Calculated properties

With r2SCAN, we obtain for trigonal O14Rb3V5 (space group No. 157) a calculated band gap Eg of 2.42 eV.
With HSE06, we obtain for monoclinic CsLiSO3·2H2O (space group No. 8) a calculated band gap Eg of 5.90 eV.
Calculations on PbPd(CN)4 (space group P2/c) with HSE06 yield a calculated minimum vertical gap between the valence and conduction bands of 3.48 eV.
With r2SCAN, we obtain for rhombohedral BCo3Th (space group No. 166) a magnetic moment per atom of 0.00 μ_B/atom.
With r2SCAN, we obtain for Ti4C3 (space group C2/m) a magnetic moment per atom of 0.00 μ_B/atom.
With r2SCAN+U, we obtain for goethite (FeO(OH)) (space group Pnma) a ρ of 4.23 g/cc and a decomposition energy (negative if stable) of -13 meV per atom. In experiments on it, the density is 4.37 g/cm³ (goethite, mineral specific gravity).
With PBEsol, we obtain for tetragonal LiMg2Zr (space group No. 123) an ωln of 11.8 meV, a London magnetic penetration depth of the defect-free crystal of 55 nm, a ξ0 (clean limit) of 151 nm, a superconducting gap variation over the Fermi surface of 89 % and a λ⟨ω²⟩ of 161 meV².
Calculations on tetragonal HgLi2Se4Sn (space group No. 121) with HSE06 yield an enthalpy of formation of -0.80 eV per atom.
With r2SCAN+rVV10, we obtain for trigonal Ba3In2O9U (space group No. 164) a magnetic moment per atom of 0.00 μ_B/atom.
Calculations on PdIn (space group Pm-3m) with r2SCAN, from the optical spectrum yield a plasma frequency of the Drude term of 8.00 eV.
Calculations on rhombohedral SiTe3Y (space group No. 148) with optB86b-vdW yield a magnetic moment per atom of 0.00 μ_B/atom.
Calculations on trigonal Bi2Br2Ca4Te3 (space group No. 164) with optB86b-vdW yield an enthalpy of formation of -1.47 eV per atom.
With r2SCAN, we obtain for cubic H6LiRuY (space group No. 216) a magnetic moment per atom of 0.00 μ_B/atom.
Calculations on cubic antimony trioxide (space group No. 227) with r2SCAN yield a high-frequency dielectric constant ε∞ of 4.41.
Calculations on orthorhombic Cu2HgIn3 (space group No. 51) with a learned potential, at 300 K with vibrations, on a structure that the potential relaxed and DFT didn't yield a MLIP atomic volume at 300 K with phonon contributions of 20.57 Å³/atom.
With r2SCAN, we obtain for rhombohedral As3NaZn4 (space group No. 166) an enthalpy of formation of -0.36 eV per atom.
Calculations on cubic Be2ScTc (space group No. 225) with r2SCAN yield a ρ of 5.23 g/cc, a decomposition energy (negative if stable) of 257 meV per atom, a cohesive energy Ec of 4.53 eV per atom and a DOS(EF) of 0.69 per eV per atom.
With PBEsol, we obtain for tetragonal As2Co2K (space group No. 139) an electrical resistivity of a square nanowire 8 nm wide at 300 K of 32.0 uOhm cm.
With PBEsol, we obtain for LiTc3Pd2 (space group P-6m2) a lowest principal resistivity ρ_min at 300 K (phonon scattering only) of 18.17 uOhm cm, an electrical resistivity anisotropy ratio (max/min) of 4.74, a phonon-limited electrical resistivity at 77 K from the Ziman formula of 3.57 uOhm cm, a temperature coefficient of the phonon-limited resistivity at 300 K of 0.365 % per K, a Drude relaxation time at 300 K of 5.8 fs and a ħω_p (PBEsol) of 5.85 eV.
With LAK, we obtain for rhombohedral LiP3Zn4 (space group No. 160) a ρ of 4.16 g/cc.
With r2SCAN, we obtain for rhombohedral Rh4Tc (space group No. 166) a bulk resistivity at room temperature of 10.1 uOhm cm.
Calculations on tetragonal Cu2Si2Y (space group No. 139) with r2SCAN yield a ρ of 5.80 g/cc, a decomposition energy (negative if stable) of -100 meV per atom, a cohesive energy Ec of 4.88 eV per atom and a DOS(EF) of 0.23 per eV per atom.
Calculations on tetragonal BaGe3Ir (space group No. 107) with r2SCAN with spin-orbit coupling yield an average spin splitting at the Fermi level (r2SCAN) of 163 meV.
With r2SCAN, we obtain for TaBO4 (space group I41/a) a magnetic moment per atom of 0.00 μ_B/atom.
Calculations on rhombohedral ordered GeTe0.5Se0.5 (space group No. 160) (temperature: 600, bands: hse06, carriers: holes, doping: 19) with strained cells' stresses (r2SCAN+rVV10) yield a longitudinal elastic stiffness given to AMSET of 59 GPa.
With a model fitted to full electron-phonon transport (PBEsol, on bands fitted to HSE06's), we obtain for rhombohedral S2SmTl (space group No. 166) (carriers: both) a maximum n-type power factor (direction-averaged, from a model fitted to full matrix elements) of 13 μW/(cm K²) and an optimised power factor S²σ for hole doping (directional mean, model calibrated on full matrix elements) of 2.8 μW/(cm K²).
Calculations on inverse spinel nickel aluminate (space group No. 74) with r2SCAN+U yield an enthalpy of formation of -2.73 eV per atom. As measured, NiAl2O4 (Fd-3m) has a formation enthalpy of -459.25 kcal/mol (298 K).
With BEEF-vdW, we obtain for hexagonal AuSiSr (space group No. 187) an enthalpy of formation of -0.60 eV per atom.
Calculations on monoclinic I2RuY2 (space group No. 11) (ISPIN = 1) with r2SCAN+rVV10 yield an enthalpy of formation of -0.92 eV per atom.
With an independent-particle absorption spectrum (r2SCAN+rVV10, shifted to HSE06's gap), we obtain for trigonal Br9Cs3Sn2 (space group No. 156) a double refraction for 589 nm light of 0.097, an optical constant n at 589 nm of 1.35 and a calculated absorption onset offset E_onset − Eg of 0.16 eV.
Calculations on tetragonal H4Li2Pd (space group No. 142) with r2SCAN+rVV10 yield a magnetic moment per atom of 0.00 μ_B/atom.
With r2SCAN, we obtain for RbTaMoO6 (space group P1) a static k value of 82.8.